Simulation summary

We ran rev-vdW-DF2 on CH₃NC(C)O adsorbed on the Ru(101̄1) surface and found that its q_ads (Bader) is -1.01 e, its ΔΦ upon adsorption (1 adsorbate per 0.93 nm²) is 0.14 eV and its largest harmonic frequency of the adsorbed species is 3008 cm-1. When CH₃CCHCC adsorbed on the Mo(321) surface is calculated with rev-vdW-DF2, the q_ads (Bader) is -1.96 e, the ΔΦ upon adsorption (1 adsorbate per 1.11 nm²) is -0.26 eV and the largest harmonic frequency of the adsorbed species is 2989 cm-1. When SiBr on the silicon-terminated (021) surface of C49-phase TiSi₂ (lattice parameters a < c < b) is calculated with rev-vdW-DF2, the q_ads (Bader) is -0.28 e, the ΔΦ upon adsorption (1 adsorbate per 1.36 nm²) is 0.04 eV and the largest harmonic frequency of the adsorbed species is 417 cm-1. We ran r2SCAN+rVV10 on InCl₃ adsorbate on a bare silicon (100) substrate, p(2×2) buckled-dimer surface (associative (non-dissociative) adsorption at 0.85 nm⁻²) (remark: partly dissociated, with a bond stretched by over 18%; at best metastable, as a reacted form is lower in r2SCAN+rVV10; some Bader basins are ill defined) and found that its adsorbate net charge from Bader analysis is -1.06 e.